Relaxed structures from a DFT study of interstitial O near the interface of amorphous HfO2 on amorphous Al2O3

They can include metastable forms and reference structures, such as a clean host or a free molecule. Learned potentials proposed many of the starting structures, and made any amorphous part.

A periodic cell (Al52Hf40O159, charge -1, net moment 1 μB), relaxed in r2SCAN:
251
Lattice="11 0 0 0 11 0 0 0 23.3476" pbc="T T T"
O 0.802 4.536 0.131
Hf 0.124 6.574 0.156
Hf 1.251 9.502 0.339
O 2.476 0.173 0.545
Hf 4.737 2.352 0.466
O 9.725 3.086 0.506
O 3.796 5.449 0.495
O 7.146 7.344 0.544
Hf 8.239 1.83 0.787
Hf 4.587 9.961 0.897
O 1.79 7.575 1.12
O 10.144 8.264 1.131
Hf 8.15 8.97 1.105
O 4.466 7.819 1.263
O 7.55 5.08 1.466
O 8.666 10.993 1.492
O 1.048 1.942 1.698
Hf 5.42 5.857 1.79
O 6.374 9.851 1.775
O 4.442 1.25 2.043
O 5.154 3.809 1.956
O 10.291 5.711 2
Hf 0.145 3.803 2.124
O 1.017 9.775 2.377
O 7.124 1.781 2.619
O 3.561 9.956 2.595
Hf 2.42 0.721 2.766
O 1.719 4.391 3.039
Hf 2.97 8.023 3.008
Hf 10.759 8.211 3.124
Hf 8.468 5.283 3.217
O 8.488 9.029 3.169
O 3.983 6.314 3.309
O 6.667 6.491 3.444
Hf 7.432 10.906 3.361
O 9.593 3.513 3.48
Hf 5.315 2.659 3.666
O 1.311 7.101 3.688
O 3.518 1.827 4.174
O 9.453 6.937 4.182
O 7.15 4.017 4.297
O 1.282 0.856 4.428
O 8.993 0.577 4.491
O 4.526 4.249 4.613
Hf 2.61 5.228 4.59
Hf 7.489 7.947 4.725
O 6.399 9.791 4.735
O 3.244 8.626 4.882
O 10.829 9.123 4.923
Hf 8.434 2.549 5.022
O 6.469 1.622 5.166
Hf 10.799 0.081 5.46
O 1.928 3.56 5.579
Hf 5.717 5.589 5.626
O 7.734 6.117 5.806
O 5.751 7.622 5.816
Hf 4.641 9.314 6.017
O 4.175 0.294 6.149
Hf 2.631 1.667 6.118
O 10.047 5.1 6.141
O 1.313 6.079 6.057
Hf 10.504 7.198 6.111
O 10.318 2.099 6.162
O 8.623 8.641 6.201
O 3.808 5.933 6.432
O 1.424 0.032 6.823
O 8.123 3.189 6.887
O 4.328 2.825 7.016
Hf 0.637 4.145 7.013
Hf 5.68 1.279 7.192
O 0.908 8.23 7.319
O 9.919 10.643 7.401
O 7.751 0.841 7.508
O 6.254 5.001 7.492
Hf 8.408 5.122 7.484
Hf 7.931 9.856 7.57
Hf 2.54 6.972 7.665
O 5.892 10.15 7.697
O 3.686 8.726 7.816
O 1.593 2.441 7.862
O 9.571 6.943 7.87
Hf 9.456 1.813 8.07
O 10.073 3.823 8.433
O 1.488 5.346 8.409
Hf 0.646 9.963 8.37
Hf 4.879 4.045 8.63
O 3.883 0.861 8.801
O 6.019 2.382 8.93
O 4.112 5.918 9.287
O 0.007 0.841 9.39
O 8.372 9.268 9.366
Hf 4.258 9.95 9.424
O 8.339 5.492 9.527
Hf 2.163 1.694 9.693
O 3.184 3.521 9.688
O 2.108 10.373 9.749
O 2.235 7.327 9.922
Hf 9.408 7.341 9.872
O 10.98 8.675 9.89
O 8.866 2.176 9.975
O 5.762 8.467 10.005
Hf 2.184 5.232 10.294
Hf 9.543 4.063 10.525
O 5.789 10.952 10.482
O 0.812 3.784 10.612
O 5.553 4.001 10.774
Hf 5.473 1.906 10.872
Hf 4.49 7.166 10.867
O 10.48 6.038 11.018
Hf 7.215 9.622 11.064
O 3.613 8.988 11.224
Hf 10.143 0.879 11.312
Hf 1.492 8.906 11.348
O 3.616 1.565 11.39
O 8.333 7.876 11.479
O 1.212 1.471 11.7
O 8.193 0.295 11.76
O 8.156 4.414 12.011
Al 6.435 4.757 12.047
O 3.161 5.95 12.013
O 6.085 6.504 12.013
O 10.111 2.752 12.098
O 10.916 10.089 12.054
Al 0.815 3.214 12.315
O 6.351 2.051 12.687
Al 10.688 6.285 12.788
O 1.06 7.471 12.784
Al 2.641 1.227 12.883
Al 7.437 7.325 12.955
O 6.801 9.095 12.989
O 0.55 4.792 13.17
O 2.068 10.405 13.182
Al 8.056 1.33 13.32
O 2.128 2.921 13.548
O 8.977 6.312 13.515
O 9.825 0.733 13.593
Al 2.686 6.635 13.64
O 4.115 0.626 13.805
O 6.484 4.581 13.834
Al 0.278 10.586 13.823
Al 8.276 4.518 13.94
O 3.579 8.174 13.921
Al 5.534 1.532 14.216
O 8.62 2.802 14.232
Al 3.505 9.948 14.254
O 6.957 0.487 14.51
O 4.266 5.865 14.513
O 6.729 7.261 14.711
Al 6.826 9.727 14.657
Al 1.507 4.194 14.78
Al 10.192 2.04 14.904
O 0.802 1.027 14.985
O 1.758 6.027 15.049
Al 4.892 7.52 15.015
Al 5.294 4.618 15.135
O 10.896 9.49 15.177
O 5.175 9.497 15.287
O 5.137 2.834 15.357
O 10.882 3.673 15.426
O 8.244 9.158 15.538
O 8.351 5.061 15.762
Al 8.21 7.281 15.816
O 2.856 10.33 15.839
O 9.97 6.87 15.956
O 9.373 1.117 16.15
O 2.545 4.1 16.315
Al 0.126 8.139 16.33
Al 10.17 5.055 16.415
Al 9.428 10.269 16.432
Al 1.545 0.352 16.452
O 4.48 7.353 16.707
O 5.793 4.883 16.899
Al 2.211 5.958 16.895
Al 4.335 10.206 16.959
Al 5.375 2.418 17.11
O 1.681 7.77 17.118
O 5.096 0.754 17.184
Al 7.582 4.563 17.314
O 7.133 2.76 17.375
O 0.567 5.501 17.422
Al 8.407 1.542 17.518
O 7.465 7.176 17.454
O 0.116 10.788 17.457
O 2.313 1.442 17.602
O 10.042 8.95 17.557
O 8.097 10.823 17.713
Al 2.449 3.175 17.799
Al 5.758 7.678 17.806
O 9.495 4.258 17.895
O 5.586 9.39 18.05
O 2.957 10.04 18.236
O 4.274 3.255 18.34
Al 4.886 5.11 18.488
O 3.171 5.613 18.505
Al 2.124 8.567 18.62
Al 6.973 10.132 18.818
O 1.123 3.504 18.961
O 9.095 1.975 19.069
Al 0.056 5.025 19.068
O 7.601 5.056 19.061
O 5.602 6.675 19.226
Al 10.817 10.451 19.179
Al 2.737 0.441 19.311
Al 7.963 6.874 19.292
Al 8.789 3.743 19.54
O 9.683 6.769 19.532
O 7.608 8.713 19.64
O 0.655 8.949 19.555
O 0.989 0.575 19.84
O 3.052 7.926 19.947
O 1.012 6.21 19.999
O 6.748 0.367 20.128
O 2.849 2.012 20.147
O 5.37 4.467 20.217
Al 1.088 2.3 20.259
Al 4.034 3.243 20.321
O 9.509 10.732 20.333
Al 10.966 7.566 20.403
Al 8.312 1.226 20.513
O 10.215 4.144 20.534
Al 2.697 6.188 20.469
O 3.858 10.625 20.552
O 7.826 2.975 20.828
Al 5.761 6.077 21.012
O 2.997 4.479 21.095
Al 4.019 8.845 21.134
O 7.382 6.865 21.22
Al 5.329 0.317 21.281
O 5.1 2.252 21.371
Al 7.264 8.626 21.366
Al 6.414 3.454 21.645
O 4.412 6.999 21.694
O 5.695 9.364 21.662
O 0.562 2.449 21.944
O 0.083 8.131 22.114
Al 9.645 10.599 22.084
O 8.591 1 22.288
Al 10.408 3.882 22.345
O 2 6.344 22.32
O 6.339 5.04 22.434
O 8.465 9.325 22.452
O 9.499 5.553 22.687
Al 2.545 4.59 22.844
O 3.137 8.972 22.757
O 0.139 10.968 22.905
O 5.199 0.454 23.049
Al 7.785 5.853 23.132
O 2.872 2.818 23.232
Al 1.407 1.564 23.309
O 6.682 2.688 23.285
Al 3.344 7.137 23.272

A periodic cell (Al52Hf40O159), relaxed in r2SCAN:
251
Lattice="11 0 0 0 11 0 0 0 23.3476" pbc="T T T"
O 0.807 4.542 0.141
Hf 0.128 6.576 0.19
Hf 1.254 9.512 0.337
O 2.476 0.18 0.538
Hf 4.737 2.336 0.465
O 9.726 3.088 0.504
O 3.814 5.457 0.495
O 7.149 7.311 0.563
Hf 8.224 1.856 0.815
Hf 4.576 9.981 0.927
O 1.792 7.597 1.125
O 10.12 8.254 1.143
Hf 8.127 8.956 1.11
O 4.468 7.828 1.277
O 7.542 5.038 1.501
O 8.649 10.997 1.469
O 1.046 1.948 1.703
Hf 5.412 5.852 1.811
O 6.364 9.843 1.794
O 4.448 1.214 2.034
O 5.134 3.796 1.959
O 10.268 5.689 2.001
Hf 0.136 3.802 2.137
O 0.982 9.816 2.362
O 7.116 1.786 2.629
O 3.528 9.953 2.613
Hf 2.408 0.726 2.77
O 1.71 4.408 3.04
Hf 2.96 8.015 3.022
Hf 10.741 8.268 3.135
Hf 8.471 5.285 3.249
O 8.487 9.046 3.175
O 3.974 6.307 3.314
O 6.665 6.496 3.449
Hf 7.426 10.907 3.369
O 9.586 3.506 3.493
Hf 5.313 2.66 3.672
O 1.279 7.134 3.681
O 3.514 1.833 4.164
O 9.452 6.953 4.18
O 7.139 4.016 4.312
O 1.28 0.87 4.434
O 8.989 0.585 4.493
O 4.525 4.248 4.618
Hf 2.613 5.216 4.598
Hf 7.486 7.949 4.729
O 6.401 9.794 4.746
O 3.24 8.603 4.899
O 10.82 9.15 4.939
Hf 8.423 2.551 5.032
O 6.466 1.617 5.17
Hf 10.793 0.104 5.466
O 1.923 3.556 5.577
Hf 5.718 5.588 5.633
O 7.739 6.11 5.796
O 5.755 7.621 5.824
O 1.312 6.078 6.048
Hf 4.64 9.313 6.017
O 4.175 0.294 6.136
Hf 2.631 1.667 6.115
O 10.044 5.097 6.134
Hf 10.504 7.197 6.103
O 10.313 2.111 6.174
O 8.623 8.635 6.205
O 3.808 5.927 6.437
O 1.424 0.041 6.825
O 8.116 3.192 6.899
O 4.329 2.83 7.015
Hf 0.631 4.145 7.009
Hf 5.673 1.278 7.191
O 0.906 8.233 7.311
O 9.912 10.653 7.402
O 7.744 0.846 7.512
O 6.256 5.009 7.501
Hf 8.408 5.126 7.487
Hf 7.926 9.86 7.56
Hf 2.538 6.976 7.653
O 5.886 10.15 7.696
O 3.684 8.727 7.816
O 1.597 2.447 7.861
O 9.577 6.936 7.867
Hf 9.444 1.824 8.073
O 10.07 3.832 8.438
O 1.484 5.353 8.402
Hf 0.641 9.964 8.356
Hf 4.877 4.046 8.628
O 3.875 0.856 8.778
O 6.013 2.382 8.933
O 4.111 5.917 9.29
O 0.004 0.853 9.385
O 8.372 9.263 9.352
Hf 4.26 9.951 9.412
O 8.339 5.496 9.536
Hf 2.174 1.69 9.674
O 3.178 3.524 9.692
O 2.103 10.375 9.742
O 2.233 7.334 9.916
Hf 9.405 7.35 9.863
O 10.978 8.677 9.882
O 8.866 2.193 9.99
O 5.763 8.468 10
Hf 2.183 5.238 10.282
Hf 9.549 4.083 10.528
O 5.799 10.959 10.462
O 0.788 3.817 10.618
O 5.562 3.995 10.786
Hf 5.498 1.908 10.877
Hf 4.489 7.17 10.861
O 10.465 6.057 11.03
Hf 7.218 9.629 11.041
O 3.613 8.995 11.216
Hf 10.147 0.905 11.29
Hf 1.497 8.912 11.32
O 3.638 1.564 11.379
O 8.334 7.885 11.48
O 1.222 1.497 11.692
O 8.207 0.294 11.762
O 8.168 4.438 12.041
O 3.148 5.96 12.005
O 6.08 6.499 12.007
O 10.925 10.122 12.024
O 10.111 2.761 12.127
Al 6.437 4.759 12.055
Al 0.819 3.236 12.314
O 6.378 2.042 12.703
Al 10.683 6.309 12.788
O 1.053 7.494 12.791
Al 2.661 1.249 12.865
Al 7.421 7.332 12.935
O 6.757 9.092 12.954
O 0.558 4.82 13.176
O 2.084 10.426 13.16
Al 8.065 1.333 13.316
O 2.135 2.942 13.544
O 9.815 0.733 13.629
O 8.978 6.355 13.562
Al 2.658 6.644 13.621
O 4.129 0.63 13.803
O 6.484 4.58 13.848
Al 0.3 10.621 13.763
Al 8.277 4.519 13.943
O 3.574 8.168 13.902
Al 5.554 1.522 14.224
Al 3.518 9.944 14.22
O 8.612 2.8 14.278
O 6.985 0.463 14.528
O 4.236 5.843 14.504
Al 6.783 9.695 14.611
O 6.696 7.258 14.685
Al 1.511 4.221 14.775
Al 10.212 2.068 14.899
O 0.824 1.046 14.962
Al 4.868 7.494 14.995
Al 5.275 4.606 15.131
O 1.735 6.072 15.065
O 10.906 9.525 15.099
O 5.159 9.497 15.275
O 5.14 2.82 15.36
O 10.883 3.703 15.423
O 8.221 9.107 15.468
O 8.364 5.129 15.762
Al 8.201 7.19 15.766
O 2.859 10.299 15.814
O 9.975 6.955 16.056
O 9.495 1.123 16.214
Al 0.205 8.179 16.212
Al 9.234 10.326 16.239
O 2.546 4.113 16.304
Al 1.6 0.362 16.378
Al 10.19 5.083 16.438
O 4.458 7.352 16.689
O 5.799 4.887 16.886
Al 2.224 5.973 16.904
Al 4.332 10.187 16.949
Al 5.377 2.411 17.111
O 1.671 7.8 17.121
O 5.049 0.754 17.201
Al 7.585 4.565 17.308
O 7.143 2.757 17.353
O 0.582 5.505 17.439
O 7.465 7.188 17.424
O 10.312 9.409 17.431
Al 8.429 1.563 17.524
O 2.238 1.442 17.585
O 0.233 10.6 17.579
O 8.024 10.842 17.598
Al 2.446 3.184 17.791
Al 5.755 7.668 17.775
O 9.487 4.228 17.867
O 5.579 9.379 18.032
O 2.954 10.047 18.23
O 4.275 3.261 18.319
Al 4.884 5.117 18.477
O 3.172 5.622 18.497
Al 2.114 8.578 18.634
Al 6.954 10.154 18.778
O 1.129 3.515 18.963
O 7.615 5.067 19.044
O 9.105 1.955 19.078
Al 0.08 5.039 19.087
O 5.597 6.682 19.199
Al 2.77 0.45 19.307
Al 7.976 6.888 19.268
Al 10.854 10.47 19.362
Al 8.799 3.752 19.534
O 9.707 6.777 19.491
O 7.673 8.765 19.579
O 0.628 8.929 19.577
O 1.027 0.604 19.873
O 1.031 6.211 20.026
O 3.044 7.945 19.954
O 6.751 0.389 20.09
O 2.877 2.033 20.107
O 5.376 4.481 20.207
Al 1.126 2.34 20.278
Al 4.051 3.261 20.323
Al 10.962 7.54 20.438
O 9.5 10.755 20.399
Al 8.297 1.247 20.531
O 10.22 4.154 20.531
Al 2.717 6.208 20.512
O 3.859 10.64 20.55
O 7.824 2.99 20.812
Al 5.787 6.098 20.992
O 2.998 4.479 21.104
O 7.388 6.907 21.137
Al 4.031 8.854 21.13
Al 5.342 0.316 21.272
Al 7.293 8.656 21.303
O 5.109 2.26 21.371
Al 6.421 3.469 21.648
O 5.717 9.372 21.588
O 4.411 6.994 21.675
O 0.572 2.462 21.949
O 0.083 8.121 22.133
Al 9.598 10.634 22.165
O 8.541 1.027 22.305
O 2.013 6.352 22.339
Al 10.414 3.894 22.353
O 6.387 5.066 22.406
O 8.444 9.327 22.46
O 9.504 5.556 22.692
O 3.16 8.982 22.759
Al 2.553 4.596 22.858
O 0.129 10.98 22.913
O 5.214 0.44 23.041
O 2.876 2.821 23.237
Al 7.806 5.809 23.205
Al 1.408 1.575 23.319
O 6.674 2.715 23.292
Al 3.36 7.15 23.279

A periodic cell (Al52Hf40O159), relaxed in r2SCAN:
251
Lattice="11 0 0 0 11 0 0 0 23.3476" pbc="T T T"
Al 7.805 5.747 0.033
Al 3.326 7.17 0.029
O 0.772 4.54 0.163
Hf 0.076 6.575 0.254
Hf 4.712 2.293 0.439
Hf 1.213 9.523 0.35
O 2.434 0.187 0.542
O 9.67 3.103 0.527
O 3.774 5.462 0.53
O 7.154 7.282 0.634
Hf 8.187 1.842 0.8
Hf 4.541 9.993 0.99
O 10.092 8.262 1.146
Hf 8.102 8.965 1.077
O 1.769 7.62 1.167
O 4.444 7.83 1.341
O 8.62 10.992 1.473
O 7.487 4.989 1.625
O 0.995 1.952 1.7
O 6.342 9.831 1.803
Hf 5.366 5.816 1.861
O 4.425 1.15 2.015
O 5.071 3.757 1.958
O 10.206 5.669 2.037
Hf 0.081 3.794 2.163
O 0.9 9.873 2.359
O 7.08 1.768 2.617
O 3.452 9.94 2.664
Hf 2.361 0.731 2.767
O 1.658 4.418 3.053
Hf 2.908 8 3.074
Hf 10.674 8.338 3.151
O 8.459 9.036 3.164
O 3.912 6.279 3.328
Hf 8.442 5.27 3.368
Hf 7.397 10.897 3.37
O 9.555 3.491 3.547
O 6.591 6.467 3.509
Hf 5.296 2.632 3.664
O 1.191 7.185 3.699
O 3.486 1.833 4.142
O 9.428 6.974 4.193
O 7.088 3.964 4.347
O 8.973 0.558 4.49
O 1.267 0.861 4.452
O 4.512 4.227 4.612
Hf 2.607 5.165 4.614
Hf 7.463 7.941 4.731
O 6.358 9.752 4.719
O 3.214 8.521 4.963
O 10.78 9.161 4.978
Hf 8.391 2.508 5.053
O 6.455 1.552 5.15
Hf 10.772 0.108 5.487
O 1.903 3.517 5.574
Hf 5.713 5.56 5.631
O 7.751 6.042 5.738
O 5.768 7.591 5.88
O 1.317 6.055 6.046
Hf 4.639 9.281 6.022
O 4.173 0.261 6.077
Hf 2.627 1.631 6.107
O 10.047 5.085 6.12
Hf 10.518 7.184 6.09
O 10.286 2.089 6.187
O 8.581 8.608 6.223
O 3.808 5.872 6.458
O 1.413 0.021 6.838
O 8.093 3.172 6.909
O 4.333 2.813 6.993
Hf 0.627 4.13 7.011
Hf 5.649 1.238 7.182
O 0.908 8.21 7.313
O 9.895 10.624 7.405
O 7.726 0.824 7.509
O 6.269 5.006 7.511
Hf 8.414 5.108 7.482
Hf 7.916 9.836 7.581
Hf 2.545 6.957 7.651
O 5.876 10.121 7.681
O 1.587 2.432 7.837
O 3.692 8.697 7.834
O 9.58 6.923 7.858
Hf 9.422 1.802 8.083
O 10.054 3.817 8.417
O 1.493 5.334 8.398
Hf 0.63 9.934 8.364
Hf 4.871 4.027 8.611
O 3.846 0.789 8.654
O 5.987 2.352 8.925
O 4.112 5.892 9.284
O 10.975 0.819 9.369
O 8.38 9.251 9.373
Hf 4.264 9.93 9.413
O 8.353 5.482 9.535
Hf 2.192 1.648 9.611
O 3.177 3.503 9.687
O 2.108 10.34 9.745
O 2.229 7.309 9.919
Hf 9.409 7.34 9.862
O 10.983 8.666 9.904
O 8.856 2.193 9.997
O 5.784 8.449 9.994
Hf 2.183 5.226 10.284
O 5.824 10.944 10.413
O 0.758 3.806 10.544
Hf 9.563 4.071 10.519
O 5.604 3.985 10.787
Hf 4.527 7.134 10.846
Hf 5.555 1.892 10.877
O 10.491 6.059 11.012
Hf 7.218 9.603 11.06
O 3.68 1.469 11.249
O 3.636 8.951 11.223
Hf 10.144 0.865 11.287
Hf 1.519 8.895 11.341
O 8.35 7.87 11.493
O 1.25 1.456 11.582
O 8.189 0.288 11.735
O 3.198 5.957 11.998
O 6.116 6.494 12.026
O 10.153 2.71 12.136
O 8.232 4.451 12.052
Al 6.492 4.751 12.057
O 10.941 10.111 12.05
Al 0.859 3.189 12.206
Al 2.683 1.216 12.737
O 6.405 2.058 12.709
Al 10.714 6.294 12.765
O 1.093 7.457 12.821
Al 7.456 7.331 12.97
O 6.799 9.089 12.997
O 0.615 4.797 13.084
O 2.104 10.39 13.156
Al 8.047 1.29 13.324
O 2.277 2.984 13.289
O 9.042 6.365 13.584
Al 2.707 6.614 13.601
O 4.176 0.644 13.672
O 9.735 0.663 13.653
Al 0.294 10.628 13.796
O 6.561 4.585 13.853
Al 8.351 4.522 13.964
O 3.507 8.187 14.004
Al 5.567 1.528 14.211
O 8.586 2.779 14.264
Al 3.521 10.012 14.262
O 6.957 0.441 14.533
O 4.351 5.852 14.484
O 0.873 1.224 14.599
Al 1.509 4.103 14.616
O 6.723 7.305 14.745
Al 6.804 9.67 14.681
Al 10.192 2.089 14.812
Al 4.867 7.516 15.003
Al 5.361 4.588 15.125
O 1.94 5.849 15.063
O 10.85 9.615 15.19
O 10.807 3.785 15.289
O 5.131 9.479 15.312
O 5.195 2.791 15.405
O 8.245 9.136 15.585
O 8.44 5.189 15.777
O 3.002 10.821 15.789
Al 2.035 1.333 15.95
O 2.33 3.176 15.94
Al 8.238 7.247 15.852
O 9.653 1.181 16.244
O 10.037 7.021 16.244
Al 9.333 10.389 16.315
Al 10.291 5.135 16.424
Al 0.077 8.443 16.501
O 4.236 7.303 16.678
Al 2.436 6.294 16.773
O 5.853 4.897 16.858
Al 4.31 10.305 16.994
Al 5.52 2.383 17.177
O 1.622 7.869 17.186
O 5.275 0.708 17.323
O 7.284 2.837 17.291
Al 7.628 4.648 17.292
O 0.878 5.272 17.323
O 1.006 1.332 17.378
Al 8.542 1.637 17.511
O 7.362 7.15 17.452
O 10.354 9.689 17.616
O 8.009 10.964 17.559
Al 2.073 3.674 17.655
Al 5.601 7.581 17.792
O 2.42 1.68 17.867
O 9.619 4.412 17.947
O 3.239 5.112 17.886
O 5.508 9.305 18.002
O 2.938 10.117 18.23
O 4.594 3.109 18.516
Al 4.953 4.911 18.474
Al 2.127 8.663 18.696
Al 6.87 10.235 18.657
O 7.601 5.104 19.03
O 9.132 2.048 19.096
O 1.064 3.566 19.107
Al 0.056 5.091 19.115
O 5.317 6.556 19.162
Al 8.025 6.957 19.231
Al 10.745 10.418 19.206
Al 2.725 0.47 19.403
O 9.769 6.822 19.462
O 7.682 8.854 19.466
Al 8.788 3.817 19.578
O 0.672 8.981 19.645
O 0.943 0.562 19.79
O 1.134 6.268 19.95
O 3.083 7.931 19.95
O 6.72 0.404 20.067
Al 1.063 2.28 20.289
O 5.387 4.467 20.342
O 2.805 1.988 20.358
Al 4.035 3.206 20.351
Al 0.015 7.567 20.448
O 9.472 10.791 20.356
Al 8.27 1.27 20.502
O 10.159 4.293 20.601
O 3.838 10.624 20.581
O 7.803 3.013 20.828
Al 2.711 6.308 20.773
Al 5.756 6.109 21.004
O 7.303 6.983 20.962
O 3.009 4.535 21.112
Al 7.299 8.725 21.186
Al 4.032 8.868 21.168
Al 5.34 0.314 21.276
O 5.101 2.242 21.441
O 5.718 9.368 21.552
Al 6.398 3.515 21.665
O 4.356 6.99 21.726
O 0.484 2.459 21.955
Al 9.577 10.646 22.107
O 0.082 8.094 22.153
O 8.496 1.021 22.291
Al 10.37 3.909 22.377
O 6.439 5.13 22.443
O 1.965 6.364 22.419
O 8.434 9.317 22.416
O 9.461 5.581 22.765
O 3.148 8.982 22.793
Al 2.528 4.575 22.891
O 0.094 10.974 22.897
O 5.217 0.396 23.054
Al 1.361 1.581 23.312
O 2.841 2.818 23.253
O 6.643 2.752 23.318
